Relaxed structures from a DFT study of a Si vacancy near the interface of SiO2 on Si(001) (model 3)

They can include metastable forms and reference structures, such as a clean host or a free molecule. Learned potentials proposed many of the starting structures, and made any amorphous part.

A periodic cell (H12O138Si265), relaxed in HSE06:
415
Lattice="10.8886 10.8886 0 -10.8886 10.8886 0 0.5359 0.1607 30.0152" pbc="T T T"
O -8.069 8.187 0.176
O 2.819 8.186 0.174
O -2.567 2.704 0.277
O -2.564 13.587 0.275
Si 1.669 7.093 0.627
Si -6.952 9.309 0.648
Si 3.938 9.308 0.645
Si -6.473 14.998 0.645
Si 4.407 15.006 0.639
Si 1.668 17.983 0.625
Si -9.596 12.167 0.73
Si 1.29 12.169 0.726
Si -3.424 7.373 0.8
Si -1.731 9.101 0.757
Si -3.633 12.444 0.792
Si 7.249 12.451 0.793
Si -3.425 18.263 0.799
Si -1.737 19.994 0.762
Si -1.451 3.77 0.857
Si -1.451 14.658 0.856
Si 2.835 5.409 1.869
Si 2.835 16.305 1.87
Si -2.564 5.511 2
Si -5.305 8.204 1.964
Si 0.095 8.201 1.989
Si 5.583 8.204 1.964
Si -8.065 10.907 1.992
Si 2.824 10.91 1.988
Si -2.563 16.399 1.996
Si 0.093 19.091 1.984
Si -2.578 10.838 2.114
Si 8.302 10.842 2.115
Si -5.212 13.648 2.07
Si 5.667 13.653 2.066
Si 0.053 2.61 2.192
Si 0.056 13.503 2.19
Si 1.497 4.08 3.332
Si -6.661 6.761 3.283
Si 4.229 6.759 3.28
Si -6.663 12.265 3.339
Si 4.224 12.268 3.339
Si 1.497 14.974 3.331
Si -3.917 4.155 3.414
Si -1.17 6.784 3.395
Si -9.435 9.556 3.366
Si -4.041 9.563 3.422
Si 1.457 9.56 3.365
Si 6.845 9.563 3.423
Si -3.909 15.044 3.414
Si -1.169 17.673 3.391
Si -1.249 12.153 3.531
Si 9.634 12.151 3.532
Si 0.169 5.423 4.748
Si -5.335 5.461 4.742
Si -8.037 8.145 4.656
Si 2.855 8.146 4.652
Si -2.609 8.16 4.705
Si -8.031 13.618 4.706
Si 2.856 13.624 4.706
Si 0.168 16.316 4.747
Si -5.328 16.352 4.739
Si -2.606 19.049 4.701
Si -2.602 2.729 4.769
Si 0.147 10.843 4.832
Si -5.356 10.925 4.775
Si 5.532 10.926 4.775
Si -2.595 13.62 4.77
Si 0.142 21.725 4.83
Si -1.208 4.065 6.101
Si -3.963 6.814 6.091
Si 1.523 6.805 6.074
Si -6.714 9.513 6.07
Si -1.259 9.491 6.119
Si 4.179 9.512 6.071
Si -9.386 12.254 6.098
Si -3.974 12.276 6.116
Si 1.506 12.263 6.101
Si 6.913 12.273 6.122
Si -6.678 14.976 6.084
Si -1.205 14.96 6.104
Si 4.202 14.978 6.096
Si -3.955 17.705 6.091
Si 1.518 17.694 6.081
Si -1.259 20.373 6.123
Si -2.594 5.428 7.429
Si 0.13 8.137 7.438
Si -5.337 8.175 7.444
Si 5.562 8.178 7.444
Si -8.053 10.875 7.449
Si 2.842 10.881 7.445
Si -2.588 16.324 7.436
Si 0.135 2.704 7.468
Si 2.864 5.449 7.455
Si -2.607 10.893 7.459
Si 8.282 10.885 7.463
Si -5.325 13.63 7.462
Si 0.139 13.603 7.473
Si 5.556 13.624 7.466
Si 2.85 16.34 7.472
Si 0.126 19.021 7.452
Si 1.504 4.068 8.8
Si -1.226 6.772 8.784
Si 4.224 6.81 8.823
Si -3.986 9.539 8.805
Si 1.471 9.522 8.791
Si 6.912 9.534 8.82
Si -1.24 12.249 8.827
Si 4.204 12.242 8.8
Si 9.649 12.236 8.831
Si -6.69 12.252 8.782
Si -3.945 14.977 8.812
Si 1.492 14.963 8.831
Si 6.934 14.975 8.811
Si -1.225 17.661 8.809
Si 4.202 17.713 8.835
Si 1.466 20.405 8.806
Si 0.132 5.414 10.142
Si -2.605 8.139 10.107
Si -2.608 19.023 10.137
Si 2.839 8.185 10.159
Si -5.349 10.917 10.154
Si 0.124 10.871 10.166
Si 5.546 10.903 10.177
Si -8.018 13.607 10.164
Si -2.602 13.615 10.192
Si 2.868 13.598 10.174
Si 8.269 13.598 10.185
Si -5.292 16.334 10.178
Si 0.118 16.305 10.191
Si 5.578 16.338 10.168
Si 2.823 19.079 10.201
Si 0.122 21.752 10.186
Si -1.236 4.077 11.51
Si -3.958 6.826 11.513
Si 1.507 6.763 11.48
Si -1.273 9.49 11.47
Si 4.196 9.542 11.537
Si 9.619 9.483 11.501
Si -6.72 9.611 11.542
Si -9.37 12.234 11.509
Si 1.509 12.223 11.515
Si -4.011 12.269 11.526
Si -6.647 14.964 11.526
Si 4.237 14.966 11.531
Si -3.938 17.69 11.549
Si 1.481 17.664 11.542
Si 6.878 12.261 11.562
Si -1.247 14.969 11.576
Si 0.138 2.692 12.818
Si 0.078 8.081 12.787
Si -5.326 8.238 12.818
Si -2.676 10.828 12.796
Si 8.213 10.811 12.838
Si -2.617 5.427 12.866
Si 2.932 5.491 12.859
Si 5.543 8.15 12.864
Si 2.857 10.899 12.935
Si 0.163 13.579 12.857
Si 2.903 16.329 12.888
Si 0.054 18.985 12.867
Si -8.038 10.967 12.99
Si -5.31 13.641 12.958
Si 5.546 13.642 12.98
Si -2.616 16.326 12.966
Si 1.536 4.082 14.104
Si 1.457 9.384 14.114
Si -1.261 12.146 14.054
Si 9.613 12.186 14.071
Si 1.431 20.349 14.146
Si -1.303 6.82 14.225
Si 1.554 14.934 14.216
Si 4.271 17.777 14.191
Si 4.433 6.662 14.296
Si 6.868 9.472 14.262
Si -4.033 9.56 14.258
Si 6.947 15.033 14.323
Si -1.264 17.674 14.348
Si 4.184 12.279 14.375
Si -6.671 12.372 14.417
Si -3.954 14.981 14.373
Si 0.087 5.332 15.428
Si 2.973 8.122 15.425
Si 0.031 10.706 15.371
Si 10.881 10.754 15.428
Si -2.491 13.502 15.49
Si 8.356 13.54 15.5
Si 2.821 19.068 15.516
Si -5.136 5.749 15.634
Si -2.666 8.181 15.603
Si 0.21 16.277 15.57
Si 3.064 3.199 15.679
Si 8.136 8.076 15.698
Si 5.563 10.87 15.661
Si -5.302 10.954 15.722
Si 3.029 13.849 15.748
O 3.973 4.517 15.985
O 1.061 11.743 16.105
Si -5.319 15.978 16.084
O 1.052 0.865 16.196
Si 1.439 6.819 16.545
Si -0.81 3.637 16.744
Si -0.784 14.523 16.73
Si -6.873 9.632 16.885
Si 4.014 9.586 16.901
Si -1.47 9.702 16.851
Si 9.334 9.698 16.886
Si 7.241 12.019 16.898
Si 4.204 15.509 16.851
Si 1.787 17.452 16.869
Si -3.55 12.025 16.974
O 2.363 2.799 17.129
Si 0.886 2.1 17.224
Si -3.976 7.103 17.235
Si 0.808 12.891 17.223
O 2.326 13.481 17.236
Si 6.771 6.916 17.298
O -4.968 14.898 17.336
O -2.497 10.844 17.398
O 8.322 10.892 17.404
O 3.004 16.491 17.403
H -7.79 10.532 17.637
H 3.042 10.486 17.577
H -1.192 4.099 18.087
O 1.014 7.169 18.053
H -1.222 14.92 18.079
O 5.008 14.895 18.125
O -0.903 8.936 18.187
O 6.733 12.881 18.186
O 1.08 18.119 18.171
O -0.885 19.907 18.216
Si -5.485 8.529 18.36
Si 5.359 8.451 18.401
O -3.862 12.817 18.374
O 0.289 12.126 18.548
O 0.44 1.439 18.627
Si -4.349 14.337 18.691
O -3.343 4.436 18.896
Si -0.292 7.64 18.925
Si 6.297 14.28 18.864
Si -0.247 18.601 18.941
O -1.335 6.402 18.975
O -1.304 17.373 18.968
Si -2.923 5.998 19.127
O 5.97 9.746 19.236
O -4.826 9.799 19.187
O -3.147 15.32 19.188
Si -2.862 16.932 19.205
O -6.087 7.531 19.524
O 4.67 7.495 19.554
O -5.435 14.255 19.882
Si 0.035 12.127 20.137
Si 0.016 1.298 20.172
O 0.24 8.1 20.371
O 9.301 12.039 20.442
O 5.836 13.988 20.365
O 0.213 19.066 20.418
O -6.137 11.774 20.507
O -1.543 12.06 20.531
Si -5.217 10.458 20.621
O -3.205 6.305 20.706
Si 5.645 10.365 20.703
O -10.189 10.824 20.738
O 0.71 10.759 20.708
O 4.674 11.653 20.727
O 0.679 13.486 20.688
O -3.131 17.373 20.764
O 0.51 2.644 20.88
O 3.121 2.892 20.947
Si -6.228 13.334 20.938
O 3.26 13.818 21.016
Si -6.321 7.745 21.118
Si 4.532 7.661 21.163
Si 4.721 13.197 21.215
Si 0.061 9.407 21.32
O 7.038 10.845 21.335
O -3.848 10.887 21.346
O -6.04 9.315 21.441
O 1.632 15.853 21.4
Si 0.069 20.36 21.374
O 1.563 4.968 21.469
O 3.015 7.265 21.541
O 4.9 9.194 21.546
O -1.536 9.633 21.49
O 3.061 18.17 21.464
Si 1.735 3.347 21.644
O 9.373 9.709 21.619
Si -2.279 11.07 21.59
Si 8.589 11.121 21.587
Si 1.796 14.232 21.571
O 5.515 6.69 21.99
O -5.333 6.841 22.015
Si -3.887 6.149 22.174
Si -3.853 17.076 22.182
Si 2.36 16.981 22.304
Si 2.31 6.077 22.375
O -5.575 13.526 22.408
O -3.995 4.595 22.631
O -3.833 15.502 22.58
O 0.758 9.144 22.739
O 5.224 13.372 22.744
O 0.796 20.084 22.78
O 8.731 11.838 23.02
O 3.461 5.244 23.138
O -2.073 11.649 23.075
O 1.531 13.726 23.076
O 3.504 16.173 23.115
O 1.6 2.838 23.162
O -3.102 6.945 23.346
Si -4.652 14.379 23.418
O 1.363 17.61 23.399
O -3.198 17.899 23.413
O 1.334 6.708 23.487
Si 6.179 14.377 23.583
H 1.948 14.163 23.822
H 2.061 3.275 23.882
Si 0.679 18.968 23.937
Si 0.667 8.099 23.961
O -3.685 13.368 24.219
O -0.85 18.63 24.245
O -0.856 7.801 24.32
O 7.228 13.466 24.404
Si -2.797 12.042 24.453
Si 8.103 12.108 24.474
O -5.548 15.12 24.549
Si 3.973 5.072 24.646
Si -2.287 7.223 24.715
O 5.292 15.177 24.674
Si 3.911 15.999 24.656
Si -2.286 18.136 24.726
O -3.725 10.796 24.949
O 7.201 10.826 24.935
O 1.394 8.719 25.241
O 4.179 6.514 25.324
O 2.702 15.122 25.3
O 1.371 19.513 25.271
O 2.791 4.208 25.352
O 4.075 17.436 25.354
O -2.132 5.822 25.526
O -1.611 12.366 25.502
O 9.343 12.353 25.481
O -2.148 16.735 25.543
O -2.965 8.349 25.668
O 8.006 8.41 25.692
O 5.479 8.816 25.739
O -5.468 8.823 25.757
Si -4.021 9.546 25.942
Si 6.908 9.577 25.936
H -8.045 10.586 25.887
H 2.905 10.62 25.938
O 0.777 2.694 26.176
O 0.754 13.565 26.156
Si -6.35 7.643 26.45
Si 4.588 7.635 26.419
Si -8.745 9.423 26.442
Si 2.184 9.448 26.443
Si -0.721 2.235 26.628
Si 2.055 3.563 26.637
Si -0.743 13.118 26.626
Si 2.022 14.457 26.607
O -1.522 3.607 26.983
Si -1.901 5.187 26.997
O 3.258 8.348 27.008
O -1.517 14.505 26.986
Si -1.905 16.083 27.005
O -7.659 8.369 27.066
O 3.131 13.526 27.314
O -3.967 10.166 27.445
O 6.925 10.203 27.435
O -7.753 13.496 27.358
O -5.579 15.035 27.422
O 5.32 15.034 27.433
O 1.642 4.766 27.619
O -5.492 6.825 27.564
O 5.418 6.828 27.562
O 1.127 9.941 27.572
O 1.614 15.651 27.601
O 1.084 20.829 27.553
O -0.687 6.015 27.708
O -0.698 16.916 27.721
O -3.271 5.373 27.825
O -0.545 12.039 27.828
O 10.342 12.057 27.842
O -5.498 12.33 27.764
O 5.358 12.334 27.775
O -3.273 16.242 27.84
Si -6.301 13.704 28.026
Si 4.569 13.718 28.02
Si -4.852 16.324 28.115
Si 6.039 16.329 28.115
Si -4.731 11.109 28.515
Si 6.148 11.122 28.514
Si 0.587 5.514 28.582
Si 0.144 10.758 28.564
Si 11.022 10.766 28.567
Si 0.581 16.405 28.58
O -0.949 9.731 29.195
O 9.926 9.749 29.205
O 1.389 6.706 29.319
O -5.787 10.191 29.331
O 5.106 10.183 29.326
O 1.396 17.588 29.315
H -3.173 7.283 29.385
H -3.175 18.175 29.384
O -3.669 11.801 29.508
O 7.205 11.818 29.507
O 0.016 4.448 29.641
O -6.463 14.009 29.607
O 4.39 14.031 29.599
O 0.016 15.336 29.64
O -5.107 16.231 29.719
O 5.792 16.232 29.72
H 2.399 2.391 29.792
H 2.385 13.269 29.771
O -9.923 11.256 29.857
O 0.946 11.259 29.869

A periodic cell (H12O138Si265, charge -1, net moment 1 μB), relaxed in HSE06:
415
Lattice="10.8886 10.8886 0 -10.8886 10.8886 0 0.5359 0.1607 30.0152" pbc="T T T"
O -8.067 8.186 0.176
O 2.819 8.186 0.172
O -2.567 2.702 0.276
O -2.563 13.587 0.274
Si 1.668 7.093 0.627
Si -6.95 9.309 0.649
Si 3.938 9.307 0.644
Si -6.476 15 0.641
Si 4.405 15.007 0.642
Si 1.669 17.983 0.628
Si -9.596 12.167 0.728
Si 1.289 12.167 0.728
Si -3.424 7.373 0.801
Si -1.731 9.101 0.757
Si -3.634 12.444 0.792
Si 7.249 12.451 0.793
Si -3.425 18.262 0.799
Si -1.737 19.994 0.762
Si -1.452 3.769 0.858
Si -1.451 14.657 0.857
Si 2.835 5.409 1.869
Si 2.835 16.305 1.874
Si -2.564 5.51 2.001
Si -5.303 8.204 1.965
Si 0.096 8.2 1.989
Si 5.584 8.203 1.963
Si -8.065 10.907 1.992
Si 2.824 10.907 1.987
Si -2.563 16.398 1.996
Si 0.094 19.09 1.985
Si -2.578 10.838 2.113
Si 8.302 10.841 2.114
Si -5.213 13.649 2.067
Si 5.667 13.652 2.065
Si 0.054 2.609 2.191
Si 0.058 13.503 2.192
Si 1.498 4.079 3.332
Si -6.659 6.76 3.286
Si 4.23 6.757 3.281
Si -6.663 12.265 3.338
Si 4.225 12.266 3.339
Si 1.498 14.972 3.334
Si -3.916 4.153 3.414
Si -1.168 6.782 3.395
Si -9.434 9.556 3.366
Si -4.04 9.561 3.423
Si 1.458 9.557 3.366
Si 6.845 9.561 3.424
Si -3.91 15.043 3.413
Si -1.169 17.671 3.391
Si 9.636 12.149 3.532
Si -1.247 12.152 3.531
Si 0.17 5.422 4.749
Si -5.333 5.459 4.743
Si -8.036 8.145 4.657
Si 2.857 8.144 4.654
Si -2.606 8.158 4.706
Si -8.03 13.617 4.707
Si 2.858 13.62 4.707
Si -5.328 16.35 4.74
Si 0.168 16.314 4.749
Si -2.606 19.047 4.703
Si -2.599 2.727 4.77
Si 0.148 10.84 4.832
Si -5.355 10.924 4.775
Si 5.533 10.924 4.776
Si -2.594 13.618 4.77
Si 0.143 21.724 4.831
Si -1.206 4.063 6.103
Si -3.959 6.811 6.092
Si 1.525 6.802 6.077
Si -6.712 9.511 6.071
Si -1.255 9.488 6.121
Si 4.18 9.509 6.073
Si -9.385 12.252 6.1
Si -3.973 12.274 6.118
Si 1.509 12.258 6.102
Si 6.916 12.27 6.122
Si -6.677 14.974 6.087
Si -1.205 14.957 6.106
Si 4.205 14.973 6.095
Si -3.955 17.703 6.093
Si 1.518 17.693 6.08
Si -1.258 20.371 6.124
Si -2.59 5.426 7.433
Si 0.133 8.134 7.442
Si -5.333 8.173 7.443
Si 5.562 8.174 7.448
Si 2.844 10.876 7.449
Si -2.588 16.32 7.438
Si 0.138 2.703 7.472
Si 2.866 5.447 7.46
Si -8.05 10.873 7.45
Si -2.604 10.89 7.459
Si 8.284 10.882 7.464
Si -5.324 13.627 7.464
Si 0.141 13.598 7.473
Si 5.559 13.62 7.468
Si 2.852 16.337 7.466
Si 0.127 19.018 7.453
Si 1.506 4.067 8.807
Si -1.22 6.768 8.79
Si 4.224 6.807 8.83
Si -3.979 9.534 8.806
Si 1.476 9.515 8.798
Si 6.913 9.531 8.822
Si -6.688 12.249 8.786
Si -1.235 12.242 8.828
Si 4.208 12.237 8.801
Si 9.65 12.234 8.833
Si -3.945 14.975 8.816
Si 1.497 14.961 8.825
Si 6.937 14.971 8.812
Si -1.225 17.658 8.81
Si 4.206 17.706 8.831
Si 1.468 20.403 8.807
Si -2.6 8.136 10.111
Si -2.609 19.017 10.139
Si 0.139 5.415 10.154
Si 2.839 8.177 10.172
Si -5.344 10.912 10.152
Si 0.127 10.865 10.171
Si 5.546 10.896 10.182
Si -8.014 13.606 10.169
Si -2.598 13.609 10.191
Si 2.871 13.597 10.17
Si 8.273 13.596 10.189
Si -5.293 16.329 10.185
Si 0.123 16.298 10.186
Si 5.583 16.336 10.168
Si 2.828 19.071 10.195
Si 0.125 21.752 10.186
Si -1.234 4.076 11.515
Si -3.949 6.816 11.514
Si 1.511 6.759 11.505
Si -1.261 9.476 11.48
Si 4.2 9.535 11.547
Si 9.62 9.48 11.498
Si -6.713 9.598 11.534
Si -9.372 12.236 11.513
Si 1.519 12.221 11.511
Si -4.005 12.263 11.526
Si -6.65 14.964 11.539
Si 4.244 14.96 11.53
Si 1.485 17.658 11.537
Si 6.88 12.257 11.562
Si -1.239 14.962 11.572
Si -3.942 17.688 11.555
Si 0.144 2.7 12.828
Si 0.083 8.079 12.815
Si -5.317 8.232 12.816
Si -2.669 10.819 12.794
Si 8.214 10.806 12.836
Si -2.602 5.436 12.876
Si 2.933 5.481 12.887
Si 5.535 8.135 12.882
Si 2.85 10.892 12.935
Si 0.168 13.569 12.853
Si 2.908 16.324 12.885
Si 0.057 18.978 12.86
Si -8.035 10.951 12.973
Si -5.306 13.633 12.956
Si 5.551 13.639 12.985
Si -2.608 16.32 12.956
Si 1.511 4.096 14.137
Si 1.488 9.373 14.131
Si -1.247 12.128 14.054
Si 9.612 12.186 14.064
Si 1.433 20.342 14.138
Si 1.558 14.926 14.212
Si 4.278 17.772 14.187
Si 4.408 6.68 14.335
Si -1.275 6.787 14.258
Si -4.019 9.548 14.26
Si 6.868 9.47 14.258
Si 6.962 15.029 14.32
Si -1.262 17.671 14.341
Si -6.673 12.345 14.396
Si 4.188 12.267 14.371
Si -3.938 14.974 14.363
Si 0.048 10.689 15.372
Si 10.879 10.75 15.416
Si 0.154 5.402 15.507
Si 2.888 8.064 15.48
Si -2.48 13.494 15.475
Si 8.373 13.541 15.505
Si 2.827 19.065 15.509
Si -5.128 5.745 15.63
Si -2.646 8.172 15.601
Si 0.215 16.275 15.562
Si 3.062 3.16 15.653
Si 8.141 8.075 15.692
Si -5.294 10.948 15.71
Si 5.561 10.858 15.665
Si 3.034 13.841 15.743
O 4.04 4.422 15.909
O 1.061 11.748 16.104
Si -5.307 15.979 16.054
O 1.053 0.849 16.188
Si -0.78 3.653 16.723
Si -0.782 14.522 16.72
Si 1.701 6.553 16.806
Si 4.209 15.505 16.843
Si -6.867 9.631 16.877
Si 4.005 9.552 16.873
Si -1.456 9.692 16.86
Si 9.337 9.696 16.876
Si 7.245 12.016 16.888
Si 1.793 17.449 16.861
Si -3.54 12.023 16.963
O 2.391 2.755 17.116
Si 0.895 2.095 17.208
Si -3.971 7.107 17.229
Si 0.81 12.894 17.219
O 2.327 13.485 17.234
Si 6.782 6.913 17.293
O -4.947 14.933 17.342
O -2.491 10.842 17.39
O 8.326 10.888 17.398
O 3.009 16.488 17.397
H -7.786 10.532 17.624
H 3.079 10.475 17.586
H -1.188 4.051 18.082
H -1.23 14.924 18.065
O 5.008 14.89 18.121
O 1.048 7.176 18.175
O -0.909 8.937 18.206
O 6.736 12.877 18.18
O 1.087 18.116 18.166
O -0.879 19.905 18.209
Si -5.48 8.532 18.355
Si 5.363 8.451 18.384
O -3.857 12.825 18.36
O 0.288 12.137 18.549
O 0.454 1.426 18.615
Si -4.337 14.346 18.685
O -3.342 4.435 18.891
Si -0.282 7.639 18.941
Si 6.301 14.277 18.854
Si -0.239 18.603 18.935
O -1.343 6.405 18.978
O -1.292 17.373 18.983
Si -2.92 5.999 19.116
O 5.974 9.747 19.226
O -4.832 9.808 19.188
O -3.133 15.32 19.204
Si -2.855 16.934 19.204
O -6.083 7.539 19.527
O 4.692 7.494 19.553
O -5.422 14.255 19.88
Si 0.022 12.136 20.134
Si 0.024 1.305 20.156
O 0.171 8.103 20.423
O 9.31 12.045 20.434
O 5.84 13.987 20.359
O 0.227 19.076 20.411
O -6.161 11.782 20.505
O -1.558 12.085 20.525
Si -5.23 10.472 20.615
O -3.221 6.303 20.699
Si 5.652 10.366 20.689
O -10.182 10.835 20.742
O 0.681 10.767 20.717
O 4.675 11.652 20.723
O 0.674 13.49 20.693
O -3.128 17.377 20.768
O 0.515 2.655 20.86
Si -6.229 13.345 20.933
O 3.126 2.919 20.951
O 3.261 13.82 21.008
Si -6.318 7.755 21.118
Si 4.542 7.667 21.155
Si 4.723 13.197 21.204
Si 0.022 9.423 21.339
O -3.871 10.927 21.344
O 7.043 10.854 21.322
O -6.044 9.326 21.443
O 1.636 15.856 21.397
Si 0.075 20.368 21.365
O 1.553 4.988 21.455
O 3.019 7.284 21.534
O 4.915 9.198 21.544
O -1.572 9.669 21.526
O 3.064 18.176 21.466
Si 1.729 3.368 21.628
O 9.379 9.715 21.611
Si -2.302 11.109 21.59
Si 8.594 11.127 21.573
Si 1.799 14.234 21.565
O 5.513 6.692 21.996
O -5.334 6.857 22.026
Si -3.889 6.155 22.168
Si -3.854 17.08 22.18
Si 2.362 16.985 22.299
Si 2.301 6.099 22.356
O -5.575 13.53 22.407
O -4.002 4.603 22.632
O -3.833 15.507 22.59
O 5.221 13.374 22.737
O 0.725 9.18 22.763
O 0.798 20.088 22.776
O 8.732 11.841 23.011
O 1.579 2.863 23.149
O 3.442 5.261 23.131
O -2.1 11.708 23.069
O 1.541 13.732 23.074
O 3.505 16.177 23.114
O -3.093 6.945 23.34
Si -4.664 14.39 23.422
O 1.363 17.612 23.395
O -3.199 17.902 23.415
O 1.324 6.731 23.468
Si 6.175 14.378 23.576
H 1.96 14.173 23.817
H 2.044 3.301 23.866
Si 0.68 18.972 23.93
Si 0.659 8.114 23.964
O -0.848 18.637 24.243
O -0.854 7.798 24.35
O -3.714 13.386 24.254
O 7.225 13.467 24.396
Si -2.814 12.063 24.46
Si 8.103 12.11 24.463
O -5.567 15.139 24.543
Si 3.955 5.089 24.636
Si -2.292 7.222 24.714
O 5.287 15.171 24.675
Si 3.911 16 24.654
Si -2.284 18.141 24.723
O -3.728 10.802 24.947
O 7.202 10.828 24.93
O 1.403 8.717 25.244
O 2.777 4.223 25.347
O 4.162 6.528 25.322
O 2.699 15.127 25.299
O 1.372 19.515 25.267
O 4.078 17.436 25.355
O -2.148 5.821 25.529
O -1.623 12.375 25.508
O 9.342 12.356 25.473
O -2.141 16.741 25.544
O -2.977 8.35 25.663
O 8.008 8.414 25.693
O 5.48 8.82 25.736
O -5.476 8.831 25.758
Si -4.027 9.551 25.938
Si 6.909 9.581 25.931
H -8.042 10.583 25.89
H 2.901 10.63 25.941
O 0.774 2.695 26.174
O 0.751 13.567 26.156
Si -6.351 7.644 26.449
Si 4.585 7.642 26.417
Si -8.746 9.421 26.441
Si 2.184 9.454 26.445
Si -0.724 2.235 26.623
Si 2.052 3.567 26.632
Si -0.747 13.123 26.628
Si 2.019 14.459 26.604
O -1.525 3.606 26.981
Si -1.905 5.186 26.997
O 3.263 8.362 27.016
O -1.515 14.512 26.991
Si -1.903 16.09 27.006
O -7.663 8.364 27.066
O -7.751 13.501 27.345
O 3.129 13.529 27.312
O -3.968 10.169 27.442
O 6.924 10.209 27.431
O -5.574 15.035 27.417
O 5.318 15.037 27.434
O 1.64 4.765 27.622
O -5.489 6.828 27.562
O 5.416 6.829 27.556
O 1.123 9.945 27.571
O 1.611 15.653 27.6
O 1.083 20.829 27.551
O -0.688 6.014 27.704
O -0.698 16.922 27.726
O -3.272 5.369 27.833
O -0.548 12.042 27.829
O 10.338 12.054 27.835
O -5.501 12.33 27.763
O 5.355 12.336 27.777
O -3.273 16.249 27.838
Si -6.302 13.707 28.02
Si 4.566 13.722 28.021
Si -4.853 16.326 28.111
Si 6.037 16.331 28.117
Si -4.732 11.11 28.514
Si 6.146 11.123 28.513
Si 0.585 5.514 28.581
Si 0.14 10.76 28.565
Si 11.02 10.766 28.564
Si 0.581 16.406 28.583
O -0.952 9.732 29.194
O 9.926 9.749 29.203
O 1.386 6.707 29.318
O -5.786 10.19 29.33
O 5.107 10.182 29.324
O 1.399 17.587 29.317
H -3.173 7.284 29.386
H -3.174 18.175 29.384
O -3.669 11.803 29.505
O 7.205 11.819 29.505
O 0.012 4.449 29.639
O -6.467 14.014 29.6
O 4.386 14.035 29.599
O 0.016 15.335 29.64
O -5.109 16.233 29.714
O 5.787 16.235 29.721
H 2.4 2.39 29.789
H 2.385 13.264 29.769
O -9.925 11.26 29.852
O 0.944 11.259 29.87
